Simulation summary

HSE06 on r2SCAN geometries run on amorphous In-Ga-Zn oxide (In:Ga:Zn = 1:3:2), O atom (bonded to 2 In and 1 Zn; 3.26 Å from the defect) at an O vacancy (charge 0; the missing O was bonded to 1 In and 2 Zn; nearest metals Zn at 1.8 Å, In at 1.8 Å, Zn at 1.8 Å, In at 3.4 Å and In at 3.4 Å) (remark: such values missed their lab check; a learned potential made the glass) finished: ¹⁷O quadrupole coupling C_Q (eQV_zz/h) = 5.74 MHz
HSE06 + transition-state theory with a kT/h prefactor run on V_O near the HfO₂/GaAs(001) interface (Ga-terminated GaAs), 0.1 Å into the GaAs from interface 1, the upper cation-terminated (001) face of GaAs against HfO2, total charge 0, reaction: the O vacancy + H2 → 2 H on its cations (remark: one path at one site in one model; the products have a lower arrangement; not checked against measurements) finished: log10(k_reverse [s⁻¹]) at 125 °C, incl. ZPE = -1.4, log10(k_reverse [s⁻¹]) at 400 °C, incl. ZPE = 4.7
r2SCAN on r2SCAN+rVV10 geometries run on clean Cu(100), surface Cu atom (bonded to 8 Cu, and to Cl of the adsorbate; 0.1 Å above the adsorbate-free surface's top heavy atom; one of 3 alike) beside reacted HCl (split into Cl (on Cu) and H (on Cu)), coverage = 0.99/nm2 (remark: other products may be lower) finished: atoms-in-molecules (AIM) charge on Cu in the ground state = 0.12 e, final-state Bader charge of Cu, including the core-hole charge = 0.60 e
r2SCAN run on monoclinic zirconium oxide (P2₁/c), gold-on-zirconium substitution, charge -3, atom: Zr with 7 O at 1.97 to 2.39 Å and 1 Au at 2.84 Å, 2.8 Å from the defect finished: QTAIM atomic charge of Zr in the ground state = 2.61 e, defect-induced change in the Bader charge on zirconium = -0.05 e
one-shot HSE06 on r2SCAN+rVV10 orbitals and geometries run on free-standing rutile (P42/mnm) TiO₂(100) slab with 6 cation layers, 2×2 cell, 1 × (3 O replaced by 2 N) on each face per 54 Å² cell (remark: not checked against measurements; these methods wrongly put other TiO2 phases below rutile) finished: ΔEf with respect to the bulk rutile (P42/mnm) phase and free NH₃ and H₂O at 0 K = 573.7 meV per cation
rev-vdW-DF2 run on α-Al₂O₃ (surface orientation (11̄02), no adsorbates), ordered monolayer of the thiol C10H5F17S (R-SH → RS* + H*, R = 1H,1H,2H,2H-perfluorodecyl, H* on a surface anion), 3-molecule cell, 3.08 molecules/nm² (remark: this kind of calculation missed its lab check; such tilts were far too large) finished: average inclination of the tails to the substrate normal = 35.7 deg
HSE06 run on 4H-carborundum, defect pair of a scandium-on-silicon substitution and a vanadium-on-silicon substitution, 4H polytype, charge +1, spin 1/2, on the quasi-cubic site of Si and the quasi-cubic site of Si, about C1 symmetry, nucleus: V with 4 C at 1.83 to 1.93 Å, part of the defect, 5.13 Å from the atom with the most spin (remark: not checked against measurements) finished: eQV_zz/h (⁵¹V) = 3.82 MHz, nuclear quadrupole coupling asymmetry η = 0.36
optB88-vdW//rev-vdW-DF2 run on the reaction SiBr2(CH3)2* → SiBr2CH3* + CH3* on W(110) (remark: the same calculation in rev-vdW-DF2 missed its lab check; the path may rise further; only an estimate, as no saddle converged; further bonds break past the saddle) finished: activation energy from the adsorbed reactant = 0.54 eV, transition-state energy referenced to the vapor-phase reactant = -0.41 eV